Cu3Ta7O19 [P63/m], (0001) surface, ending in half a plane of O over O, from the bulk band edges; DFT (r2SCAN); electron affinity 6.4 eV
cubic CaTa₂O₆ (calcium metatantalate) [Pm-3], (100) facet, outermost layer a half-occupied layer of CaO₂, subsurface O, from the bulk band edges; DFT (r2SCAN); electron affinity 4.2 eV
monoclinic BiVSbO₆ (110) [C2/c], outermost layer Bi₂O₄, subsurface VSb, from the bulk band edges; r2SCAN+U; electron affinity 4.0 eV
monoclinic BaMo₂(P₂O₇)₂ (010) [C2/c], outermost layer 2 O (out of 6 O), subsurface a half-occupied layer of Ba, 2 P, 4 O (out of 6 O) and 2 O, from the bulk band edges; hybrid DFT (HSE06); electron affinity 1.3 eV